First-principles data

## MgRuSn4 (space group #140)
r2SCAN results
optical dielectric constant (real part, 633 nm): 9.7
imaginary part of the dielectric constant at a wavelength of 633 nm: 29

## Ba2CoIr3O12 (space group C2/m)
r²SCAN+U results
avg. Bader vol. (Ba): 26.6 Å³
avg. Bader vol. (Co): 6.6 Å³
avg. Bader vol. (Ir): 11.0 Å³
avg. Bader vol. (O): 12.3 Å³

## La2Rh2Cd (space group #127)
r2SCAN results
optical dielectric constant (real part, 633 nm): -2.7
imaginary part of the dielectric constant at a wavelength of 633 nm: 24

## Tl3Sm3HfS8 (space group #166)
r²SCAN+rVV10 results
enthalpy of formation: -1.71 eV atom⁻¹

## Y3Bi2As (space group #164)
r²SCAN+rVV10 results
Y 4d orbital occupancy per atom: 1.9
Bi 6s orbital occupancy per atom: 1.6
E_F-referenced center of mass of the occupied Bi 6s partial DOS: -10.73 eV
Bi 6p orbital occupancy per atom: 3.9
E_F-referenced center of mass of the occupied Bi 6p partial DOS: -2.18 eV
As 4s orbital occupancy per atom: 1.5

## Pr2ZrSe5 (space group #62)
HSE06 results
remark: 4f levels left out
calculated direct band gap: 1.38 eV

## Ag3Ga(PO4)2 (space group #12)
r2SCAN results
hole eff. mass (17° from ab-plane normal): 1.9 m_0
m* of holes at 17° from the a-axis: 7.8 m_0
hole effective mass along b: 13 m_0

## LiTl2CuSe2 (space group #72)
r²SCAN with spin–orbit coupling results
SOC-corrected r2SCAN band gap: 0.37 eV

## Cs6SBr4 (space group #167)
r²SCAN+rVV10 results
principal EFG component V_zz at the Cs site: -8.10 ×10²¹ V/m²
asymmetry parameter of the electric field gradient at Cs: 0.43
magnitude of C_Q(Cs): 0.672 MHz
highest Cs NQR frequency: 0.141 MHz
principal EFG component V_zz at the S site: -0.116 ×10²¹ V/m²
asymmetry parameter of the electric field gradient at S: 0.00

## La4IrSn (space group P21/m)
r2SCAN results
mean net atomic charge of La from Bader analysis: 1.05 e
mean net atomic charge of Ir from Bader analysis: -2.30 e
mean net atomic charge of Sn from Bader analysis: -1.89 e

## C4H6CdN8S2 (space group #14)
r²SCAN+rVV10 results
rigidity modulus: 12.2 GPa
modulus of elasticity in tension: 31.3 GPa
Poisson ratio (ν): 0.29
mass density: 2.46 g cm⁻³
bulk modulus (K): 24.3 GPa
A_U: 0.72

## PdPuI6 (space group #12)
HSE06 results
calculated energy band gap: 0.79 eV

## RbKRe2O8 (space group #12)
r2SCAN results
density of states effective mass for electrons: 11 m_0
effective DOS N_c (T = 300 K): 9.4e+20 cm^-3
energy separation between the two lowest conduction bands: 0.00 eV
effective hole mass: 5.6 m_0
valence-band density-of-states effective mass: 9.4 m_0
effective density of states for holes at T = 300 K: 7.2e+20 cm^-3

## Li3(SO3)(OH) (space group #11)
r²SCAN+rVV10 results
effective mass of electrons: 1.30 m_0

## C3H14F5N (space group #2)
r²SCAN+rVV10 shifted to the HSE06 gap results
direct-transition absorption onset at α = 1 × 10⁴ cm⁻¹: 9.94 eV
calculated absorption onset relative to the band gap: 0.18 eV
direct-transition absorption onset at α = 10 × 10⁴ cm⁻¹: 10.53 eV
absorption coefficient at 589 nm from direct transitions: 0.00 per μm
η_max of an ideal 0.5 μm thick solar cell (direct transitions only): 0.0 %

## WFe4Ru (space group #216)
r2SCAN results
D(E_F): 1.03 per eV per atom

## VWFe2 (space group #123)
r2SCAN results
D(E_F): 0.79 per eV per atom

## YPdCuSi2 (space group #119)
r2SCAN results
plasma frequency: 5.57 eV
root mean square (RMS) electron velocity on the Fermi surface: 7.81 ×10⁵ m/s
ρ_0λ product: 12.7 ×10⁻¹⁶ Ω m²
min. plasma freq.: 5.05 eV
maximum plasma frequency: 6.48 eV
best-axis ρλ: 9.31 ×10⁻¹⁶ Ω m²

## Mg2PtGe2 (space group #12)
r2SCAN results
DOS at E_F with SOC: 0.28 per eV per atom

## Pb3As2Te2S4 (space group #166)
r²SCAN+rVV10 shifted to the HSE06 gap results
calculated absorption onset relative to the band gap: 0.22 eV
direct-transition absorption onset at α = 10 × 10⁴ cm⁻¹: 1.53 eV
absorption coefficient at 589 nm from direct transitions: 49 per μm
η_max of an ideal 0.5 μm thick solar cell (direct transitions only): 17.2 %

## La4Bi2S9 (space group #62)
r²SCAN+rVV10 shifted to the HSE06 gap results
refractive index n_a at 589 nm: 3.32
refractive index n along [010] at λ = 589 nm: 3.21
c-axis refractive index at 589 nm: 3.20

## Cs2TcBr4Cl2 (space group #12)
r²SCAN+rVV10 shifted to the HSE06 gap results
zero-frequency electronic refractive index: 2.00
high-frequency dielectric constant ε_∞: 4.00
refractive index at 589 nm: 2.12
double refraction at long wavelengths: 0.104
optical anisotropy Δn (589 nm): 0.151
Abbe number V_d: 8.7

## ScBe3As3 (space group #148)
r2SCAN results
ab-plane hole mass: 0.23 m_0
hole effective mass along the c axis: 0.24 m_0

## Zr2RuPtBi2 (space group #122)
r²SCAN shifted to the HSE06 gap results
calculated absorption onset relative to the band gap: 0.05 eV
direct-transition absorption onset at α = 10 × 10⁴ cm⁻¹: 1.91 eV
absorption coefficient at 589 nm from direct transitions: 22 per μm
η_max of an ideal 0.5 μm thick solar cell (direct transitions only): 31.3 %

## chromium diselenide (CrSe2) (space group #194)
r²SCAN+rVV10 results
conduction-band effective mass parallel to the ab plane: 1.1 m_0
m_e* along c: 6.7 m_0

## LuTeI (space group #156)
r²SCAN+rVV10 results
enthalpy of formation: -1.50 eV atom⁻¹

## TiCoPt (space group #63)
r2SCAN results
Fermi-level DOS projected onto Ti 3d orbitals (per eV per Ti atom): 0.49
Fermi-level DOS projected onto Co 3d orbitals (per eV per Co atom): 0.58
Fermi-level DOS projected onto Pt 5d orbitals (per eV per Pt atom): 0.21

## BaSrMgCl6 (space group #163)
r²SCAN+rVV10 shifted to the HSE06 gap results
real part of the refractive index at 589 nm with the electric field perpendicular to c: 1.68
c-axis refractive index at 589 nm: 1.66

## MnFe4Zn (space group #164)
r2SCAN results
elastic stiffness C11: 218 GPa
elastic stiffness C12: 89.1 GPa
elastic stiffness C13: 57.6 GPa
elastic stiffness C33: 336 GPa
elastic stiffness C44: 51.6 GPa
elastic stiffness C14: -40.5 GPa

## LaCoCu (space group #14)
r2SCAN results
V/N: 19.1 Å³ per atom

## Y3In (space group #194)
r2SCAN results
magnetic polarization J: 0.18 T
spin polarization at the Fermi level: 63 %

## MoPd9Au2 (space group #123)
r2SCAN results
Fermi-level DOS projected onto Mo 4d orbitals (per eV per Mo atom): 1.81
Fermi-level DOS projected onto Pd 4d orbitals (per eV per Pd atom): 0.86
Fermi-level DOS projected onto Au 5d orbitals (per eV per Au atom): 0.32